crystal & theory & formation energy [eV/atom] \\
\hline
CuAl2-type FeGe₂ & vdW-DF3-opt2 & -0.1 \\
double perovskite Cs₂TlAgBr₆ & r2SCAN+D4 & -1.2 \\